Simulation summary

ScRh2Pt (P4/mmm) by DFT (PBEsol) => electronic density of states near the Fermi level (within about 0.2 eV) 0.829 states/eV per atom, mean Fermi speed 4.483 10⁵ m/s, Hill shear modulus 114.1 GPa, VRH Young's modulus 291.7 GPa, single-crystal elastic constant C11 328.2 GPa, single-crystal elastic constant C12 158.1 GPa
ScZn2 (P-62m) by SCAN+rVV10 (remark: doubtful: the cell isn't fully relaxed) => electronic density of states near the Fermi level (within about 0.2 eV) 0.419 states/eV per atom
tetragonal WCo8 (I4/mmm) by GAM => electronic density of states near the Fermi level (within about 0.2 eV) 1.166 states/eV per atom, electron spin polarization in an energy window around EF -65.89 %, highest spin moment of any atom 1.512 μ_B
PdAl2 (I4/mmm) by DFT (PBEsol) => electronic density of states near the Fermi level (within about 0.2 eV) 0.220 states/eV per atom, mean Fermi speed 10.07 10⁵ m/s, total energy with respect to the Fm-3m structure 13.00 meV atom⁻¹
tetragonal CaMgPtGe2 (I-4m2) by DFT (PBEsol) => electronic density of states near the Fermi level (within about 0.2 eV) 0.304 states/eV per atom, Hill shear modulus 44.92 GPa, VRH Young's modulus 114.6 GPa, single-crystal elastic constant C11 131.0 GPa, single-crystal elastic constant C12 47.49 GPa, single-crystal elastic constant C13 61.37 GPa
trigonal NbW3TiC5 (P3m1) by r2SCAN meta-GGA => electronic density of states near the Fermi level (within about 0.2 eV) 0.426 states/eV per atom, electron spin polarization in an energy window around EF 15.96 %, highest spin moment of any atom 0.101 μ_B
LaY2Sn (P4/mmm) by TASK => electronic density of states near the Fermi level (within about 0.2 eV) 1.142 states/eV per atom
hexagonal Ni3N (P6322), +1.2% biaxial strain in the (10-10) plane by WC => electronic density of states near the Fermi level (within about 0.2 eV) 0.619 states/eV per atom
BaAuGe3 (I4mm) by DFT (PBEsol) => electronic density of states near the Fermi level (within about 0.2 eV) 0.242 states/eV per atom
SrGa3Si (I4mm), on the lattice of SrAl3Si by PBEsol+D3(BJ) (remark: doubtful) => electronic density of states near the Fermi level (within about 0.2 eV) 0.350 states/eV per atom
cubic Zr3Sb (Pm-3m), on the lattice of Ti3Sb by DFT-LDA => electronic density of states near the Fermi level (within about 0.2 eV) 1.198 states/eV per atom, mean Fermi speed 3.908 10⁵ m/s
trigonal Ta2W3CN4 (P3m1) by DFT-LDA => electronic density of states near the Fermi level (within about 0.2 eV) 0.358 states/eV per atom